Calculated properties

Q: What does PBEsol ΔSCF on r2SCAN+rVV10 geometries give for a surface O atom (bonded to Ti, and to Ti of the adsorbate; 0.3 Å below the adsorbate-free surface's top heavy atom) beside the adsorbed product of the step O-Ti(OiPr)3* + O3 → O-Ti(OiPr)2(OCMe2-OOOH)* (earlier: Ti(OiPr)4 binds at O-H and loses OiPr as iPrOH) on hydroxylated anatase TiO2(001) slab with 4.7 terminally bound OH per nm² of surface (adsorption density 0.78 nm⁻²) (remark: its lab check passed, but had no case like this; the real surface's full reconstruction is left out; the product may have lower forms)?
A: The core-level O 1s binding energy (from the vacuum level of the adsorbate-free surface, calibrated to one measured line) is 535.47 eV and the core-level O 1s binding-energy shift (relative to the substrate's own line) is -0.22 eV.

Task: estimate the scalar-relativistic CCSD(T) result for a pair of neutral Fe and Ba atoms in vacuum (zero of energy at infinitely separated atoms, lowest electronic state obtained) (remark: not checked against measurements).
Answer: interaction energy (0.4 Å apart) 4194.2 eV, interaction energy (0.45 Å apart) 2984.4 eV, interaction energy (0.5 Å apart) 2127.3 eV, interaction energy (0.6 Å apart) 1149.7 eV, interaction energy (0.7 Å apart) 674.3 eV and interaction energy (0.8 Å apart) 407.6 eV

Q: What does rev-vdW-DF2 give for Al(CH3)Cl* → Al(CH3)* + Cl* on the Al-terminated Al3Ti(110) surface (remark: this method missed its lab check; the top lies below the separated reactants or products)?
A: The activation barrier from the adsorbed reactant is 0.22 eV.

Task: estimate the HSE06 result for a platinum-on-aluminum substitution (Pt_Al) in wurtzite aluminum nitride.
Answer: distance from the Pt atom to its nearest neighbour, N (charge +2) 1.97 Å, displacement of the Pt atom from the lattice site (charge +2) 0.18 Å, distance from the Pt atom to its nearest neighbour, N (charge +1) 2.01 Å, displacement of the Pt atom from the lattice site (charge +1) 0.13 Å, distance from the Pt atom to its nearest neighbour, N (charge 0) 2.09 Å and displacement of the Pt atom from the lattice site (charge 0) 0.03 Å

Task: estimate the r2SCAN+rVV10 result for wz-GaN with a cation-site Sc concentration of 8.33% (stress-free, Ga44Sc4N48 SQS supercell, one configuration) (remark: not checked against measurements).
Answer: longitudinal sound speed along c at open circuit 7.86 km/s

Q: What does r2SCAN give for H interstitial in amorphous In2O3 (q = +1, hydroxyl site: O coordinated by In (2.17 Å), In (2.35 Å), next O 1.71 Å away from H) (remark: a learned potential made the glass; this method's wavenumbers just missed their lab check)?
A: The harmonic O-H stretch wavenumber is 3106 cm-1, the O-H bond length is 0.995 Å and the Bader charge of H is 0.58 e.

Q: What does rev-vdW-DF2 give for a bilayer of H-MoSTe (S-Mo-Te from the bottom) on MoSe2 midway between AbA BcB and AbA CaC stacking (stacking notation starts at the bottom, capitals mark anions, common in-plane lattice imposed on the layers) (remark: not checked against measurements; sensitive to the choice of valence shells)?
A: The energy relative to AbA BcB stacking is 23.53 meV per unit cell and the interlayer spacing between the facing atomic planes is 3.145 Å.

Task: estimate the r2SCAN+rVV10 result for Ce-doped polar orthorhombic HfO2 (Pca2₁) with Ce on 6.25% of cation sites ((111) thin film under +3% epitaxial strain, equal biaxial, one Hf30Ce2O64 SQS supercell, single-domain, Cartesian 1 along the longest lattice vector of the polar cell, 3 along +P with fluorite as the zero of polarization) (remark: not checked against measurements).
Answer: piezoelectric constant e31 -3.60 C/m², piezoelectric constant e32 -2.15 C/m², piezoelectric constant e15 -0.59 C/m² and piezoelectric constant e24 0.65 C/m²